DFT-HSE06 gives interstitial hydrogen near the HfSiO4/Si(001) heterointerface (0.6 Å into the Si from interface 1, the upper (001) face of Si against HfSiO4, bonded to 1 O at charge +1, bonded to 2 Hf at charge -1) (remark: one site in one model; its depth differs with its charge) a net spin magnetic moment in charge state -1 of 0.00 μ_B, a d_min of the H atom (bond to Hf, q = -1) of 1.938 Å and an atomic charge of H in the intrinsic atomic orbital basis, charge state -1 of -0.29 e.
DFT-HSE06 predicts that indium interstitial near the heterointerface of an amorphous Al2O3 film on amorphous InGaZn4O7 (0.7 Å from interface 2 in a-InGaZn4O7, bonded to 5 O for q = +3 and to 5 O for q = +1) (remark: one site in one model; the defect moves or rebonds away from this site) has a net spin magnetic moment in charge state +1 of 0.00 μ_B, a d_min of the In atom (bond to O, q = +1) of 2.109 Å and an atomic charge of In in the intrinsic atomic orbital basis, charge state +1 of 1.15 e.